Computed values

Q: What does LDA give for a freestanding sheet of TiSnS2Se2?
A: The density of states within about 0.2 eV of the Fermi level is 0.205 states/eV per atom.